First-principles data

formula & space group & case & theory & remark & surface energy [J/m²] & lab value \\
\hline
InGaPSb & #156 & (11-20) surface, 6.4 Å film & SevenNet-l3i5 (machine-learned potential) & - & 0.3 & - \\
ordered GaP$_{0.5}$As$_{0.5}$ & #115 & (100) surface, 13.7 Å film & PET-OMat-S (machine-learned potential) & - & 0.6 & - \\
HgZnS2 & R3m & (11-20) surface, 7.9 Å film & DFT (PBE) & - & 0.3 & - \\
ZnSiSb$_2$ & #160 & (11-20) surface, 8.6 Å film & r2SCAN+SOC & doubtful: it includes the strain energy of another functional's geometry & 0.5 & - \\
ordered K$_{0.5}$Na$_{0.5}$I & #166 & (11-20) surface, 4.7 Å film & PET-MAD-S 1.6 (machine-learned potential) & - & 0.2 & - \\
NbPt$_2$ & #71 & (010) surface, 9.9 Å film & DFT-LDA & doubtful: it includes the strain energy of another functional's geometry & 3.3 & - \\
D019 Mg$_3$Sn & - & (0001) surface, 12.8 Å film & DFT (PBE) & doubtful: it includes the strain energy of another functional's geometry & 0.5 & - \\
2H-AgCoO2 & P63/mmc & (11-20) surface, 4.3 Å film & DFT-LDA & doubtful: it includes the strain energy of another functional's geometry & 1.9 & - \\
ZrO$_2$ & #29 & (100) surface, 10.5 Å film & DFT (PBEsol) & - & 1.4 & ZrO2 (monoclinic, P21/c): mean surface energy = 3.4 J/m² (surface enthalpy, anhydrous surface, averaged over facets, calorimetry on nanoparticles) \\
BaCuCoAs2 & I-4m2 & (100) surface, 6.2 Å film & PET-OMat-S (machine-learned potential) & - & 0.6 & - \\
Co4SiGe3 & Cm & (010) surface, 3.6 Å film & r2SCAN meta-GGA & doubtful: it includes the strain energy of another functional's geometry & 1.7 & - \\
W & #229 & (111) surface, 7.3 Å film & DFT (PBEsol) & - & 4.1 & W (Im-3m): mean surface energy = 3 J/m² \\
HfVN$_2$ & #187 & (11-20) surface, 5.9 Å film & r2SCAN meta-GGA & - & 2.2 & - \\
ZrSe$_2$ & #29 & (100) surface, 13.3 Å film & rSCAN & doubtful: it includes the strain energy of another functional's geometry & 0.8 & - \\
MnFe2Si & Fm-3m & (110) surface, 5.8 Å film & DFT (PBEsol) & doubtful: it includes the strain energy of another functional's geometry & 3.0 & - \\
Li2Ga2Se3S & Cm & (010) surface, 9.8 Å film & SevenNet-l3i5 (machine-learned potential) & - & 0.2 & - \\
TiO$_2$-II & - & (010) surface, 8.1 Å film & rigid-ion Morse (force field) & - & 1.4 & TiO2 (rutile, P42/mnm): mean surface energy = 2.2 J/m² (calorimetry) \\
Ge$_2$BiSbTe$_5$ & #8 & (010) surface, 12.3 Å film & PET-OMat-S (machine-learned potential) & - & 0.1 & - \\
ordered Hf$_{0.5}$Ti$_{0.5}$O$_2$ & #113 & (100) surface, 7.1 Å film & DFT (PBEsol) & - & 1.1 & - \\
rock-salt PbSe & #225 & (001) surface, 9.2 Å film & DFT (PBE) & - & 0.2 & - \\
Mg$_2$AsI & #160 & (11-20) surface, 4.4 Å film & DFT-LDA & doubtful: it includes the strain energy of another functional's geometry & 0.3 & - \\
MnP-type WP & #62 & (100) surface, 8.5 Å film & DFT (PBEsol) & - & 2.5 & - \\
VNbCN & #156 & (11-20) surface, 8.7 Å film & DFT (PBE) & doubtful: it includes the strain energy of another functional's geometry & 2.7 & - \\
Ir$_2$Se$_3$ & #60 & (010) surface, 12.6 Å film & DFT (PBEsol) & - & 1.3 & - \\